compound & case & theory & remark & result \\
\hline
OH-terminated amorphous SiO₂ (4.1 OH nm⁻²) & MoCl5 adsorbed on a full inhibitor layer of octylphosphonic acid (bound by OctPO3H2 + OH* → PC8H18O3* + H2O; 4.1 per nm²), less one molecule per cell,, supercell area of 1.45 nm² & r2SCAN+rVV10 & not checked against measurements; one patch of a glass that a learned potential made; the reference layer relaxed to a lower form; the slab has a lower form & molecular E_ads, negative for exothermic adsorption -0.77 eV \\
amorphous MoO3 with 4.1 OH per nm² (a model of molybdenum's native oxide) & reaction [C4H9O3P]H* + Ru(EtCp)2 → [C4H9O3P]Ru(EtCp)* + EtCpH (Ru(EtCp)2 = bis(ethylcyclopentadienyl)ruthenium) at a full inhibitor layer of butylphosphonic acid (bound by BuPO3H2 + OH* → PC4H10O3* + H2O; 3.4 per nm²), less one molecule per cell,, 1.46 nm² cell, gas at 10 Pa & transition-state theory on HSE06-D3(BJ)//r2SCAN+rVV10 & not checked against measurements; its electronic state is in doubt; may be too low, as electrons probably enter the slab's coarsely sampled conduction band; one patch of a glass that a learned potential made; the reference layer relaxed to a lower form; with estimated vibrations & Arrhenius activation energy of the gaseous product's desorption step, 250 °C 1.53 eV; base-10 logarithm of the product desorption rate constant in s⁻¹ at 250 °C 3.9 \\
monoclinic ZrO₂(1̄11), hydroxylated (4.5 bridging OH per nm²) & reaction MoO2(acac)2 → MoO2(acac)* + acac* (MoO2(acac)2 = bis(acetylacetonato)dioxomolybdenum), surface cell area 1.33 nm², p = 10 Pa & transition-state theory on r2SCAN+rVV10 & this method missed its lab check on sticking probabilities; a lower path may exist; includes a rearrangement of the surface; the saddle may be that of another motion; with estimated vibrations & log10 of the prefactor of the reaction from the adsorbed state in s⁻¹ at 250 °C 14.4; base-10 logarithm of the unimolecular rate constant from the adsorbed state in s⁻¹ at 250 °C 4.5 \\
clean Rh(111) & reaction MoCl5 → MoCl4* + Cl* at a full inhibitor layer of butanethiol (bound by BuSH → C4H9S* + ½ H2; 7.0 per nm²), less one molecule per cell,, surface cell area 0.99 nm², p = 10 Pa & transition-state theory on r2SCAN+rVV10 & not checked against measurements; an inhibitor lifts off the surface, over an unknown barrier; each molecule is taken to wait as the bound ion; from a constrained structure, not a true saddle; includes a rearrangement of the surface; r2SCAN+rVV10's magnetism here may be an artefact; the adsorbed precursor is ionized, so this holds only at about one per cell; the inhibitors move aside, over an unknown barrier; the reference layer relaxed to a lower form; the top may be a constrained point on the way into the layer; with estimated vibrations & log10(r_net / s⁻¹) per site at 250 °C, competing reactions neglected -18.5; log10(r_net / s⁻¹) per site at 400 °C, competing reactions neglected -14.5; log10(r_net / s⁻¹) per site at 550 °C, competing reactions neglected -12.0 \\
clean W(110) & reaction Mo(NMe2)4 → Mo(NMe2)3* + NMe2* (Mo(NMe2)4 = tetrakis(dimethylamido)molybdenum) at a full inhibitor layer of butanethiol (bound by BuSH → C4H9S* + ½ H2; 6.1 per nm²), supercell area of 1.48 nm² & rev-vdW-DF2//r2SCAN+rVV10 & not checked against measurements; a surface atom is drawn up, over an unknown barrier; from a constrained structure, not a true saddle & saddle-point energy relative to the isolated reactants 8.74 eV; activation barrier relative to the adsorbed state 9.13 eV; shift of the transition-state energy by the inhibitor, inhibited less uninhibited surface, each at its best site 12.98 eV \\
hydroxylated (0001) face of hexagonal La₂O₃ at an areal OH density of 10.0 nm⁻² & MoO2Cl2 adsorbed on a full inhibitor layer of aniline (bound by aniline + OH* → C6H6N* + H2O; 3.3 per nm²), less one molecule per cell,, supercell area of 1.20 nm² & transition-state theory on rev-vdW-DF2//r2SCAN+rVV10 & not checked against measurements; the slab has a lower form; the surface has many forms, and lower ones may exist; with estimated vibrations & activation energy of non-dissociative desorption at 400 °C (Arrhenius) 1.23 eV; decadic logarithm of the molecular desorption rate constant in s⁻¹ at 250 °C 6.5; decadic logarithm of the molecular desorption rate constant in s⁻¹ at 400 °C 9.2; decadic logarithm of the molecular desorption rate constant in s⁻¹ at 550 °C 10.8 \\
OH-terminated amorphous InGaZnO₄ (6.9 OH nm⁻²) & bis(ethylcyclopentadienyl)ruthenium adsorbed on a full inhibitor layer of aniline (bound by aniline + OH* → C6H6N* + H2O; 4.3 per nm²), less one molecule per cell,, supercell area of 1.16 nm² & r2SCAN+rVV10 & not checked against measurements; crowded by its periodic images; one patch of a glass that a learned potential made; the slab has a lower form & molecular E_ads, negative for exothermic adsorption -0.87 eV \\
amorphous HfO2 with 6.7 OH per nm² & HfCl4 adsorbed on a full inhibitor layer of dichlorodimethylsilane (bound by SiMe2Cl2 + H* → SiC2H6Cl* + HCl; 3.3 per nm²), less one molecule per cell,, 1.19 nm² cell & r2SCAN+rVV10 & not checked against measurements; one patch of a glass that a learned potential made & molecular E_ads, negative for exothermic adsorption -1.22 eV \\